DFT results

cubic InCo6O8 in Fm-3m by MACE-MPA-0 (machine-learned potential) (remark: without LO-TO splitting) -> highest-frequency Γ mode without LO–TO splitting 430 cm^-1
monoclinic Ta5VC6 in C2/m by PET-MAD-S 1.6 (machine-learned potential) (remark: without LO-TO splitting) -> highest-frequency Γ mode without LO–TO splitting 675 cm^-1
L12 TiPd3 in Pm-3m, -2.4% biaxial strain in the (111) plane by PBEsol (remark: without LO-TO splitting) -> highest-frequency Γ mode without LO–TO splitting 256 cm^-1
tetragonal SnNiPd2 in P4/nmm by PBEsol (remark: without LO-TO splitting) -> highest-frequency Γ mode without LO–TO splitting 229 cm^-1
orthorhombic ordered InP0.5As0.25Sb0.25 in Pmm2 by PET-OMat-S (machine-learned potential) (remark: without LO-TO splitting) -> highest-frequency Γ mode without LO–TO splitting 287 cm^-1
monoclinic Cu2AgIr in P2/m by MACE-MPA-0 (machine-learned potential) (remark: without LO-TO splitting) -> highest-frequency Γ mode without LO–TO splitting 219 cm^-1
Ga3BPAs2Sb in P1 by PET-OMAD-S (machine-learned potential) (remark: without LO-TO splitting) -> highest-frequency Γ mode without LO–TO splitting 614 cm^-1
RbUO3Cl in P21/m by PBEsol (remark: without LO-TO splitting) -> highest-frequency Γ mode without LO–TO splitting 820 cm^-1
rhombohedral PbCaC2O6 in R-3 by LDA (remark: without LO-TO splitting) -> highest-frequency Γ mode without LO–TO splitting 1448 cm^-1
Ba3SrFe2S9 in P3m1 by PBEsol (remark: not the ground state; without LO-TO splitting) -> highest-frequency Γ mode without LO–TO splitting 364 cm^-1
monoclinic C8H18N2O4 in C2/m, at 1 GPa by PET-OMat-S+D3(BJ) (machine-learned potential) (remark: without LO-TO splitting) -> highest-frequency Γ mode without LO–TO splitting 3083 cm^-1
BeHg3STe3 in Amm2 by PBEsol (remark: without LO-TO splitting) -> highest-frequency Γ mode without LO–TO splitting 461 cm^-1
wurtzite MgSe in P63mc, -2.25% uniaxial strain along [1-100], other dimensions held by PBEsol (remark: without LO-TO splitting) -> highest-frequency Γ mode without LO–TO splitting 300 cm^-1
Ti8Ge in I4/mmm by PET-MAD-S 1.6 (machine-learned potential) (remark: without LO-TO splitting) -> highest-frequency Γ mode without LO–TO splitting 232 cm^-1
monoclinic BiBa2Sb3S8 in Cm by MACE-MPA-0+D3(BJ) (machine-learned potential) (remark: without LO-TO splitting) -> highest-frequency Γ mode without LO–TO splitting 352 cm^-1
orthorhombic GaSc2YN4 in Pmmm by PBEsol (remark: without LO-TO splitting) -> highest-frequency Γ mode without LO–TO splitting 608 cm^-1
tetragonal Ru8Ir in I4/mmm by SevenNet-l3i5 (machine-learned potential) (remark: without LO-TO splitting) -> highest-frequency Γ mode without LO–TO splitting 221 cm^-1
monoclinic Bi4Sc2O9 in C2/m by MACE-MPA-0 (machine-learned potential) (remark: without LO-TO splitting) -> highest-frequency Γ mode without LO–TO splitting 603 cm^-1
hexagonal GaMo4SiC2 in P-6m2 by PET-MAD-S 1.6 (machine-learned potential) (remark: without LO-TO splitting) -> highest-frequency Γ mode without LO–TO splitting 573 cm^-1
tetragonal GaFe5Ge2 in I4/mmm by PBEsol (remark: without LO-TO splitting) -> highest-frequency Γ mode without LO–TO splitting 325 cm^-1
monoclinic InCdAu6Sc8 in C2/m by PET-OMAD-S (machine-learned potential) (remark: without LO-TO splitting) -> highest-frequency Γ mode without LO–TO splitting 236 cm^-1
trigonal AlIn3Sc2N6 in P3m1 by PET-MAD-S 1.6 (machine-learned potential) (remark: without LO-TO splitting) -> highest-frequency Γ mode without LO–TO splitting 660 cm^-1
BSiPN4 in R3 by PET-OMat-S (machine-learned potential) (remark: without LO-TO splitting) -> highest-frequency Γ mode without LO–TO splitting 1358 cm^-1
tetragonal RhFe2Zr3 in P4/mmm by PBEsol (remark: without LO-TO splitting) -> highest-frequency Γ mode without LO–TO splitting 240 cm^-1